When PbPdHf [No. 62] is calculated with PET-OMat-S (machine-learned potential), the lowest optical phonon at the zone centre (negative if imaginary) is 31.91 cm⁻¹.

When Ti4SnC2Se [P-6m2] is calculated with LDA (remark: doubtful: it includes the strain energy of another functional's geometry), the energy of formation is -1.03 eV per atom.

We ran SevenNet-l3i5 (machine-learned potential) on PdTa2Si2 [No. 127] and found that its energy of formation is -0.48 eV per atom.

When Au3V [No. 221] is calculated with r²SCAN+rVV10, the volume is 16.9 Å³ per atom.

We ran HSE06 on PbSnGe4Si10 [No. 38] (+0.75% (010) biaxial strain) and found that its computed band gap is 0.91 eV.

When Zn3HgSn3S7 [No. 160] is calculated with GGA-PBEsol, the energy of formation is -0.40 eV per atom.

We ran SevenNet-0 (machine-learned potential) on Lu2YLa3O9 [No. 156] (-2% (10-10) biaxial strain) and found that its energy relative to the unstrained cell is 1.961 meV/atom and its mean in-plane stress, positive in tension is -1.265 GPa.

We ran GGA-PBEsol on Pb3BaS4 [No. 65] (remark: without LO-TO splitting) and found that its top optical phonon is 251 cm⁻¹.